We ran r2SCAN on potassium fluoride (KF) in Amm2 and found that its magnetic moment is 0.00 Bohr magnetons per atom.
We ran r2SCAN+rVV10 on HfHO in P4/nmm and found that its E_form is -2.04 eV/atom.
When Ag3Cd2Al3O8 in P-4 is calculated with HSE06, the calculated min. direct gap is 1.96 eV and the calculated band gap including spin-orbit coupling is 1.64 eV.
We ran r2SCAN+rVV10 on Pb2SbI in R-3m and found that its crystal density is 7.74 g/cm^3 and its E_coh per atom is 2.94 eV/atom.